| formula | space group | case | method | remark | formation energy per atom [eV per atom] | expt. |
|---|---|---|---|---|---|---|
| Mg3As2O8 | No. 64 | - | DFT-r2SCAN | - | -2.27 | Mg3As2O8 (phase not stated): formation enthalpy = -3059.8 kJ/mol, or -2.4394 eV/atom (single crystal, 298.15 K) |
| Na2LaSbTe3S | No. 6 | - | DFT-PBEsol | - | -0.98 | - |
| Pd2CuGe | Fm-3m | - | SevenNet-l3i5 (machine-learned potential) | - | -0.35 | - |
| CH2As4 | P1 | - | r2SCAN+D3(BJ) | - | 0.32 | - |
| PbCu2O2 | No. 141 | - | MACE-MPA-0 (machine-learned potential) | - | -0.76 | - |
| Mn6GaGe | No. 187 | - | DFT-PBEsol | - | -0.05 | - |
| TlVN2 | No. 227 | - | PET-MAD-S 1.6 (machine-learned potential) | - | -0.48 | - |
| SrAgBi | No. 187 | - | rSCAN | doubtful: it includes the strain energy of another functional's geometry | -0.64 | - |
| CuPdSn2S6 | No. 8 | - | rev-vdW-DF2 | - | -0.35 | - |
| HgGe3C2 | No. 156 | - | DFT-PBEsol | - | 0.94 | - |
| NiAg7 | No. 225 | - | DFT (LDA) | doubtful: it includes the strain energy of another functional's geometry | 0.12 | - |
| LaAsSb | P4/nmm | - | DFT-PBEsol | - | -0.92 | - |
| ScMnSi | Pnma | - | PET-OMat-S (machine-learned potential) | - | -0.63 | - |
| ZnInN | P4/nmm | - | DFT (LDA) | doubtful: it includes the strain energy of another functional's geometry | 0.17 | - |
| CoPt4Fe3 | No. 139 | - | DFT-r2SCAN | not the ground state | -0.29 | - |
| MgAuP | No. 194 | - | MACE-MPA-0 (machine-learned potential) | - | -0.25 | - |
| Cd5Se4Te | No. 160 | - | BEEF-vdW | doubtful: it includes the strain energy of another functional's geometry | -0.56 | - |
| IrSn | No. 14 | - | vdW-DF2 | doubtful: it includes the strain energy of another functional's geometry | 0.29 | - |
| Sc6SnGeN | No. 216 | - | DFT-PBEsol | - | -0.91 | - |
| Sr3Bi2O4Te2 | R-3m | - | MACE-MPA-0+D3(BJ) (machine-learned potential) | - | -1.80 | - |
| KMg3CdP3 | No. 25 | - | DFT (LDA) | doubtful: it includes the strain energy of another functional's geometry | -0.54 | - |
| InScBi | P4/nmm | - | DFT-PBEsol | - | -0.36 | - |
| Sc2SbBi | No. 166 | - | rSCAN | doubtful: it includes the strain energy of another functional's geometry | -0.97 | - |
| MgCd3Se2Te2 | No. 65 | - | DFT-PBEsol | - | -0.48 | - |
| Au2GaSn2 | No. 36 | - | SevenNet-l3i5 (machine-learned potential) | - | -0.13 | - |
| Mg5Cd | No. 38 | - | DFT-HSE06 | - | -0.04 | - |
| Nb2VC | No. 194 | - | rSCAN | doubtful: it includes the strain energy of another functional's geometry | -0.28 | - |
| Ag2SnSe2Te | No. 36 | - | DFT-r2SCAN | - | -0.24 | - |
| La3Ni2S6 | No. 139 | - | DFT (LDA) | doubtful: it includes the strain energy of another functional's geometry | -1.59 | - |
| Hf6C2B | No. 162 | P-31m ordering, 33% unlike pairs | DFT-PBEsol | - | -0.55 | - |
| Cu2BiScSe4 | I-42m | - | vdW-DF3-opt2 | - | -0.53 | - |
| Sc3Mn2Pd | No. 123 | - | MACE-MPA-0 (machine-learned potential) | - | -0.29 | - |